DFT results

a shorted capacitor of tetragonal (P4mm) BaTiO3 (001) between RuO2-ended SrRuO3(001) electrodes, 17 cation planes thick, ending in BaO, at -1% biaxial strain, cubic perovskite SrRuO3 strained to fit the film, abrupt single-domain model, at the interface that the polarization points away from; r2SCAN+rVV10 (remark: not checked against measurements); area-normalised count of contacts from film barium to electrode ruthenium 26.0 per nm²; length of the shortest contact between barium in the film and ruthenium in the electrode 3.44 angstrom; mean interfacial bond length between film Ba and electrode Ru 3.44 angstrom; area-normalised count of contacts from film barium to electrode strontium 6.5 per nm²; length of the shortest contact between barium in the film and strontium in the electrode 4.03 angstrom; mean interfacial bond length between film Ba and electrode Sr 4.03 angstrom
short-circuited thin-film capacitor of (001)-oriented P4mm PbTiO₃ contacted by the RuO₂ planes of two SrRuO₃(001) electrodes, 17 cation planes thick, ending in PbO, cubic perovskite SrRuO3 strained to fit the film, abrupt single-domain model, with Ba in place of all the outermost cations at its top interface, polarized away from the top interface, at the interface that the polarization points away from; r2SCAN+rVV10 (remark: not checked against measurements); area-normalised count of contacts from film barium to electrode ruthenium 26.6 per nm²; length of the shortest contact between barium in the film and ruthenium in the electrode 3.50 angstrom; mean interfacial bond length between film Ba and electrode Ru 3.50 angstrom; area-normalised count of contacts from film barium to electrode strontium 6.6 per nm²; length of the shortest contact between barium in the film and strontium in the electrode 4.20 angstrom; mean interfacial bond length between film Ba and electrode Sr 4.20 angstrom